Calculated properties

RPBE ΔSCF on r²SCAN+rVV10 geometries gives a surface O atom (bonded to H and 2 Mo; donating an H bond to O; 0.5 Å above the adsorbate-free surface's top heavy atom) beside reacted BuPO3H2 (split into C4H10O3P (on Mo) and H (on O)) on Mo(110), with half a layer of O in threefold hollows (2×1) (coverage 0.55 per nm²) (remark: its lab check passed, but had no case like this; other products may be lower) a core-level O 1s binding energy (from the Fermi level, calibrated to one measured line) of 531.06 eV. LAK on r²SCAN geometries predicts that a Zn atom (neighbours O at 1.87, 1.87 and 1.90 Å; nearest metal Zn at 2.74 Å; 3.6 Å from the defect) at interstitial H (charge +1; as a hydroxyl; nearest metals Zn at 2.4 Å, Zn at 2.5 Å, In at 2.6 Å, In at 2.9 Å and Zn at 2.9 Å) in amorphous ternary oxide containing indium and zinc in a mole ratio of 1 to 3 (remark: such values missed their lab check; a learned potential made the glass; includes a lasting rearrangement of the glass) has a quadrupole coupling C_Q of ⁶⁷Zn of 57.5 MHz and a field-gradient asymmetry η of 0.18. harmonic transition-state theory on rev-vdW-DF2 predicts that the reaction HfH(cyclo[CCHCHCHCH])(NH)Cl* → Hf(cyclo[CCHCHCHCH])(NH)Cl* + H* on Hf/N-terminated HfN(100) (remark: this method missed its lab check on barriers) has a log10 of the forward rate constant in s⁻¹ (200 °C) of 5.7, a log10 of the forward rate constant in s⁻¹ (300 °C) of 6.9, a log10 of the forward rate constant in s⁻¹ (400 °C) of 7.7 and a log10 of the backward rate constant in s⁻¹ (300 °C, per site at unit coverages) of 9.9. rev-vdW-DF2 gives an ordered monolayer of the thiol C7H8S (R-SH → RS* + ½ H2, R = benzyl) on adsorbate-free Ir(111) surface (molecular coverage 5.24 nm⁻², 2 per periodic cell) (remark: not checked against measurements; a thicker slab probably binds a little more strongly) a reaction energy per molecule (from the uncoated surface and the gas, negative if favourable) of -1.96 eV and a reaction energy per area (from the uncoated surface and the gas, negative if favourable) of -10.3 eV/nm². r2SCAN predicts that a Zn atom (bonded to 4 O; 3.63 Å from the defect) at an O vacancy holding one H (charge +1; as H on metal; the missing O was bonded to 1 Ga and 2 Zn; nearest metals Ga at 1.8 Å, Zn at 1.9 Å, Zn at 2.4 Å, Zn at 3.3 Å and Zn at 3.6 Å) in amorphous ternary oxide containing gallium and zinc in a mole ratio of 1 to 5 (remark: such values missed their lab check; a learned potential made the glass) has a quadrupole coupling C_Q of ⁶⁷Zn of -25.9 MHz and a field-gradient asymmetry η of 0.81. ωB97M-V/C-PCM//B3LYP-D4 predicts that the aqueous oxidation of the Si-Si bond of SiH(SiH3)(OH)-SiH3 (a cluster model of silicon) by H2O2 with NH3 (3 further explicit waters, etchant at 1 mol/L, its parts already together, multistep oxidation) (remark: this method missed its lab check) has a Gibbs energy barrier at 25 °C (largest rise from the reactants or any minimum reached first) of 50.7 kJ/mol and a log10 of the Eyring rate per bond in s⁻¹ (25 °C, 1 mol/L of preassociated etchant) of 3.9. PBEsol gives the band of the antisymmetric Mo-Cl stretch of Cl bonded to Mo (one mode per cell) at the reacting site after the step O-MoCl4* + AlEt3 → O-MoEtCl3* + AlEt2Cl (earlier: MoCl5 binds at O-H and loses Cl as HCl) on alpha-cristobalite SiO2 (101) surface carrying 4.9 × 10¹⁴ single silanols/cm² (cell area 1.6 nm²) (remark: not checked against measurements; another conformer than in r2SCAN+rVV10; the product may have lower forms; less sure, as it couples to atoms that were held) an infrared intensity (per cell, field normal to the surface) of 0.0 km/mol. DD-r²SCAN gives the (B(Si)–C(Si)) defect complex in β-N4Si3 (net spin moment: 1 μB for charge -2, 0 μB for charge -3) (remark: the pair isn't bound at some charges) a transition level above valence band (-2/-3) of 5.35 eV and a transition level below conduction band (-2/-3) of 1.60 eV. binary-encounter-Bethe (BEB) theory on G0W0 levels//ωB97X-D3(BJ) predicts that gaseous WOF4(NHMe2) (name: (dimethylamine)tetrafluorooxotungsten) (remark: not checked against measurements) has a total electron-impact ionization cross section at 12 eV of 0.0395 Å², a total electron-impact ionization cross section at 15 eV of 0.563 Å², a total electron-impact ionization cross section at 20 eV of 3.74 Å², a total electron-impact ionization cross section at 30 eV of 9.53 Å², a total electron-impact ionization cross section at 50 eV of 15.3 Å² and a total electron-impact ionization cross section at 70 eV of 17.5 Å². DD-PBE0 on HSE06 geometries gives the (Zn(Al)–Cu(i)) defect complex in alpha-Al2O3 (charge +1, spin 1/2, about C1 symmetry, nucleus: Zn with 6 O at 1.93 to 2.13 Å and 1 Cu at 2.18 Å, part of the defect, 2.18 Å from the atom with the most spin) (remark: the isotropic part lacks core polarization) an isotropic ⁶⁷Zn hyperfine coupling a of -6.21 MHz and an axial ⁶⁷Zn hyperfine coupling b (A∥ = a + 2b) of 0.05 MHz. PBEsol predicts that indium at the coincidence-lattice interface between Mo(110) and the Si-terminated (111) face of cubic 3C-SiC (areal solute density 1/0.84 nm⁻², commensurate 6:5 surface cells, θ = 19.5°, ε(SiC) = 2.3%, 0.2%) (remark: the same calculation in r2SCAN missed its lab check; an idealized interface, with no sites tried inside the SiC) has a Rice-Wang change in the work of separation per solute atom (negative if embrittling) (solute on the Mo fracture surface) of -2.27 eV. r2SCAN predicts that diffusion of the O self-interstitial along the (111) twin boundary in monoclinic HfO2 (in the -2 charge state) (remark: this method missed its lab check; no finite-size charge correction; the two grains differ in potential) has a migration barrier (along [1-10]) of 1.74 eV, a migration barrier (in the plane, perpendicular to [1-10]) of 1.90 eV and a migration barrier in the easiest direction minus the bulk's of 1.51 eV.